1. trigonal InB$_{2}$P$_{2}$Sb (space group P3m1): r²SCAN density of states N(E) averaged over approximately E$_{F}$ ± 0.2 eV 0.090 states/eV per atom
2. cubic ScNbRh$_{4}$ (space group F$\bar{4}$3m): WC density of states N(E) averaged over approximately E$_{F}$ ± 0.2 eV 1.262 states/eV per atom